DFT results

| Formula | Symmetry | Case | Theory | Remark | Result |
|---|---|---|---|---|---|
| monoclinic HfO2 | P2_1/c, #14 | O vacancy, 4-fold Hf-coordinated O site, mean distance 2.20 Å, total magnetic moment 1 μB for q = +1 and 0 μB for q = 0, metastable configuration for q = +1 | DD-r²SCAN | such values missed their lab check | reorganization energy in charge state +1, from the optimized geometry of charge state 0 1.03 eV; Huang–Rhys factor on the q = +1 potential energy surface, starting from the q = 0 structure 31; effective mode energy in charge state +1, one-dimensional +1/0 configuration coordinate 27 meV; reorganization energy in charge state 0, from the optimized geometry of charge state +1 1.02 eV; Huang–Rhys factor on the q = 0 potential energy surface, starting from the q = +1 structure 30; effective mode energy in charge state 0, one-dimensional +1/0 configuration coordinate 28 meV |
| beta-Si3N4 | - | antisite Si on the N sublattice, N site type: 3 × Si at mean 1.73 Å, spin polarization 1 μB at q = +2 and 0 μB at q = +1 | DFT-r2SCAN | one charge would lose its carrier to a band; from an extrapolated curve; such values missed their lab check | reorganization energy in charge state +2, from the optimized geometry of charge state +1 0.59 eV; Huang–Rhys factor on the q = +2 potential energy surface, starting from the q = +1 structure 8.6 |
| diamond cubic Si | Fd-3m, #227 | complex of Zn at a substitutional site and a Ni interstitial, spin state with total moment 2 μB for defect charge 0 and 1 μB for defect charge -1 | DFT-r2SCAN | the spin is unsure; such values missed their lab check | reorganization energy in charge state 0, from the optimized geometry of charge state -1 0.08 eV; Huang–Rhys factor on the q = 0 potential energy surface, starting from the q = -1 structure 4.3; effective mode energy in charge state 0, one-dimensional 0/-1 configuration coordinate 18 meV; reorganization energy in charge state -1, from the optimized geometry of charge state 0 0.08 eV; Huang–Rhys factor on the q = -1 potential energy surface, starting from the q = 0 structure 4.3; effective mode energy in charge state -1, one-dimensional 0/-1 configuration coordinate 18 meV |
| InGaZnO4 | P2/m, #10 | O vacancy, cation-ordered model, O sublattice site surrounded by 3 In + 1 Zn at 2.12 Å on average, spin moment 0 μB at charge +2 and 1 μB at charge +1, higher-energy local minimum at charge +2 | HISS | one charge is never the lowest (negative U); from an extrapolated curve; such values missed their lab check | reorganization energy in charge state +1, from the optimized geometry of charge state +2 0.95 eV; Huang–Rhys factor on the q = +1 potential energy surface, starting from the q = +2 structure 37 |
| α-quartz SiO2 | - | Au interstitial, spin state with total moment 1 μB for defect charge +2 and 0 μB for defect charge +1 | DFT-HSE06 | such values missed their lab check | reorganization energy in charge state +2, from the optimized geometry of charge state +1 1.04 eV; Huang–Rhys factor on the q = +2 potential energy surface, starting from the q = +1 structure 28; effective mode energy in charge state +2, one-dimensional +2/+1 configuration coordinate 28 meV; reorganization energy in charge state +1, from the optimized geometry of charge state +2 1.17 eV; Huang–Rhys factor on the q = +1 potential energy surface, starting from the q = +2 structure 34; effective mode energy in charge state +1, one-dimensional +2/+1 configuration coordinate 26 meV |
| 4H-SiC | P6_3mc, #186 | Se-on-C substitution, at the h site of C, total magnetic moment 1 μ_B for q = +1 and 0 μ_B for q = 0 | DFT-HSE06 | such values missed their lab check | reorganization energy in charge state +1, from the optimized geometry of charge state 0 0.54 eV; Huang–Rhys factor on the q = +1 potential energy surface, starting from the q = 0 structure 10; effective mode energy in charge state +1, one-dimensional +1/0 configuration coordinate 48 meV; reorganization energy in charge state 0, from the optimized geometry of charge state +1 0.33 eV; Huang–Rhys factor on the q = 0 potential energy surface, starting from the q = +1 structure 5.6; effective mode energy in charge state 0, one-dimensional +1/0 configuration coordinate 49 meV |
| wurtzite GaN | - | Ru interstitial, total spin moment of 1 μB in the +1 charge state and 0 μB in the 0 charge state, with a metastable structure in the 0 charge state | DFT-HSE06 | one charge is never the lowest (negative U); one charge would lose its carrier to a band; such values missed their lab check | reorganization energy in charge state +1, from the optimized geometry of charge state 0 1.24 eV; Huang–Rhys factor on the q = +1 potential energy surface, starting from the q = 0 structure 58; effective mode energy in charge state +1, one-dimensional +1/0 configuration coordinate 20 meV; effective mode energy in charge state 0, one-dimensional +1/0 configuration coordinate 18 meV; PL FWHM (0 K, hole capture, initial charge 0) 0.37 eV |
| alpha-Al2O3 | - | Ir interstitial, total spin moment of 0 μB in the +3 charge state and 1 μB in the +2 charge state, with a metastable structure in the +2 charge state | DD-r²SCAN | the same atoms are lower as another defect; such values missed their lab check | reorganization energy in charge state +3, from the optimized geometry of charge state +2 1.98 eV; Huang–Rhys factor on the q = +3 potential energy surface, starting from the q = +2 structure 29; effective mode energy in charge state +3, one-dimensional +3/+2 configuration coordinate 62 meV; reorganization energy in charge state +2, from the optimized geometry of charge state +3 1.97 eV; Huang–Rhys factor on the q = +2 potential energy surface, starting from the q = +3 structure 32; effective mode energy in charge state +2, one-dimensional +3/+2 configuration coordinate 55 meV |
| rutile TiO2 | P4_2/mnm, #136 | Ag-on-Ti substitution, spin state with total moment 1 μB for defect charge -2 and 0 μB for defect charge -3 | DFT-r2SCAN | depends on the cell's size; such values missed their lab check | reorganization energy in charge state -2, from the optimized geometry of charge state -3 0.63 eV; Huang–Rhys factor on the q = -2 potential energy surface, starting from the q = -3 structure 12; effective mode energy in charge state -2, one-dimensional -2/-3 configuration coordinate 39 meV; reorganization energy in charge state -3, from the optimized geometry of charge state -2 0.65 eV; Huang–Rhys factor on the q = -3 potential energy surface, starting from the q = -2 structure 14; effective mode energy in charge state -3, one-dimensional -2/-3 configuration coordinate 36 meV |
| w-AlN | - | Hg-on-Al substitution, spin state with total moment 1 μB for defect charge 0 and 0 μB for defect charge -1 | HISS | such values missed their lab check | reorganization energy in charge state 0, from the optimized geometry of charge state -1 0.65 eV; Huang–Rhys factor on the q = 0 potential energy surface, starting from the q = -1 structure 19; effective mode energy in charge state 0, one-dimensional 0/-1 configuration coordinate 26 meV; reorganization energy in charge state -1, from the optimized geometry of charge state 0 0.71 eV; Huang–Rhys factor on the q = -1 potential energy surface, starting from the q = 0 structure 20; effective mode energy in charge state -1, one-dimensional 0/-1 configuration coordinate 28 meV |